First-principles data

At the r²SCAN, of the electrons alone, at long wavelengths level, AlOCl (Pmmn) shows a refractive index of 1.712 and a birefringence of 0.124.

According to DFT (r2SCAN), lutetium silver copper selenide (Lu₂AgCuSe₄) (P2/m) has a volume of 22.8 Å³ per atom.

According to DFT (r2SCAN), barium cadmium tantalum oxide (Ba₃CdTa₂O₉) (P3̄m1) has a formation energy of -3.06 eV per atom.

According to DFT (r2SCAN), potassium barium niobium oxide (KBa₂NbO₅) (C2) has a density of 5.00 g/cm³ and a cohesive energy of 5.71 eV/atom.

At the r²SCAN+U level, sodium uranium fluoride (Na₂UF₆) (P4/nmm) (remark: the magnetic order is undecided) shows a net magnetic moment of 0.00 μB per atom.

According to r²SCANh, sodium palladium hydride (Na₂PdH₃) (Pmmm) has a density of 2.97 g/cm³ and an energy above competing phases of 29 meV/atom.

At the DFT (r2SCAN) level, yttrium scandium sulfide (YScS₃) (Fddd) shows a density of 3.20 g/cm³, an energy above competing phases of 7 meV/atom and a cohesive energy of 5.70 eV/atom. In experiments on YScS3 (orthorhombic, Pna21), the density is 3.63 g/cm³ (single crystal, X-ray density).

At the DFT (PBE) level, B3PO6 (C2) shows a volume of 35.0 Å³ per atom.

According to DFT (r2SCAN), lithium nickel hydride (LiNi₃H₄) (Pm3̄n) has a formation energy of -0.06 eV per atom.

At the DFT (r2SCAN) level, scandium nickel aluminum silicide (ScNiAl₅Si) (R3m) shows a volume of 17.8 Å³ per atom.

According to r²SCAN+rVV10, Sc₂OCl (P3̄m1) has a density of 3.57 g/cm³, an energy above competing phases of 49 meV/atom, a cohesive energy of 5.61 eV/atom and a states at Fermi level of 0.35 per eV per atom.

At the DFT (r2SCAN) level, intermetallic Ti₂RuAl (Fm3̄m) shows a net magnetic moment of 0.00 μB per atom.